Computed values

We ran r2SCAN+D3(BJ) on CH7In3O in No. 2 and found that its electron band mass is 0.71 m0.
We ran PBEsol on Sn2Pb2GeSTe4 in No. 44 ((001) plane strained biaxially by -1%) (remark: doubtful) and found that its electron band mass is 0.19 m0.
When NaCl3 in No. 166 (+1% uniaxial deformation along [1-100], cell otherwise fixed) is calculated with HSE06, the electron band mass is 0.75 m0.
We ran r2SCAN on arsenopyrite-type IrN2 (uniaxial [010] strain of +0.5%) and found that its electron band mass is 1.50 m0.
We ran LDA on CaZn2O3 in No. 71 and found that its electron band mass is 0.28 m0.
We ran PBEsol on Al4InGaP4As2 in No. 8 (uniaxial [001] strain of +4.5%) and found that its electron band mass is 0.34 m0.
When LiH2I in P21/m is calculated with rev-vdW-DF2, the electron band mass is 0.62 m0.
When MgCd4S3Te2 in No. 160 (lattice parameters set to MgZn4S3Te2 values) is calculated with PBEsol (remark: doubtful: the gap is so narrow that the bands may be inverted), the electron band mass is 0.13 m0.
We ran r2SCAN on Pb3Cd2Se5 in No. 166 and found that its electron band mass is 0.20 m0.
When CsCuBr2I in I4/mmm is calculated with GAM (remark: doubtful: the gap is so narrow that the bands may be inverted), the electron band mass is 0.76 m0.
We ran PBEsol on m-ZrO2 (-4.5% uniaxial deformation along [001], cell otherwise fixed) and found that its electron band mass is 1.65 m0.
We ran r2SCAN on LiAgC2 in No. 187 (+3% biaxial strain in (0001), no Poisson relaxation) and found that its electron band mass is 0.35 m0.
When CsK2AsO4 in No. 121 (uniaxial [110] strain of -0.5%) is calculated with HSE06, the electron band mass is 0.43 m0.
When SiBr4 in I-43m (at 1 GPa) is calculated with TASK, the electron band mass is 1.52 m0.
We ran PBEsol on K2SrCdSb2 in P-4m2 (on the lattice of Rb2SrCdSb2) and found that its electron band mass is 0.10 m0.
When Pb5STe4 in No. 166 ((11-20) plane strained biaxially by +0.75%) is calculated with r2SCAN, the electron band mass is 0.16 m0.
When C10H11NTe in No. 2 (under 4 GPa pressure) is calculated with rVV10, the electron band mass is 2.35 m0.
When NaSbSeTe in R3m is calculated with HSE06, the electron band mass is 0.17 m0.
When HgMoO4 in No. 13 is calculated with r2SCAN, the electron band mass is 0.92 m0.
We ran WC on Al4B3Sb7 in Imm2 (remark: doubtful) and found that its electron band mass is 0.19 m0.
We ran r2SCAN on MgBeZn4S6 in No. 8 (uniaxial [100] strain of +2%) and found that its electron band mass is 0.25 m0.
We ran r2SCAN on CsBaBi in P4/nmm (at 3 GPa) (remark: doubtful) and found that its electron band mass is 0.95 m0.
When alpha-AlH3 (under 15 GPa pressure) is calculated with r2SCAN, the electron band mass is 0.35 m0.
We ran r2SCAN on WTeO6 in No. 65 ((100) plane strained biaxially by +1.6%) and found that its electron band mass is 0.37 m0.
We ran r2SCAN on LaY3Hf4O14 in No. 166 ((0001) plane strained biaxially by -0.5%) and found that its electron band mass is 0.68 m0.
We ran HSE06+D3 on C18H10Cl2N2 in No. 14 (remark: doubtful) and found that its electron band mass is 3.26 m0.
When ScAgOSe in No. 129 is calculated with PBEsol, the electron band mass is 0.22 m0.
When Cd3SbBr3 in No. 6 is calculated with r2SCAN+D3(BJ), the electron band mass is 0.19 m0.
When CaSn2Te3 in No. 164 ((0001) plane strained biaxially by -1%) is calculated with BEEF-vdW, the electron band mass is 0.18 m0.
When Cs2TaSBr5 in No. 107 is calculated with TPSS (remark: doubtful), the electron band mass is 1.54 m0.
We ran HSE06 on Cs2GeCl5Br in I4mm and found that its electron band mass is 0.65 m0.
When NaLiB2C2 in P-6m2 (+1% uniaxial strain along [0001]) is calculated with PBEsol (remark: doubtful), the electron band mass is 1.11 m0.